Computed values

LAK predicts that cubic CrRbKF6 [F-43m, cubic] has a max. atomic spin moment ms of 2.075 μ_B and a mixing energy relative to Rb2CrF6 and K2CrF6 in the Fm-3m structure of 5.526 meV/atom.

GGA-PBEsol predicts that the (110) surface of Mg3Zn2O5 [I4/mmm] (4.2 Å film) has a computed band-gap energy of 2.17 eV.

PET-OMat-S (machine-learned potential) predicts that the fcc copper (110) surface (6.3-Å-thick slab) has a specific surface energy of 1.71 J/m2. In experiments on Cu (Fm-3m), the mean surface energy is 1.78 J/m².

GGA-PBEsol predicts that the (010) surface of In4AlP3As2 [Cm] (6.2 Å film) has a mean NN distance of 2.487 Å, a film thickness (nucleus to nucleus) of 4.835 Å and a minimum interatomic distance of 2.329 Å.